Calculated properties

When InGaAl3P2As3 (Cm) is calculated with RPBE+D3 (remark: doubtful: it includes the strain energy of another functional's geometry), the excess enthalpy over a mechanical mixture of Cm Ga$_2$Al$_3$P$_2$As$_3$ and Cm In$_2$Al$_3$P$_2$As$_3$ is -0.608 meV atom⁻¹.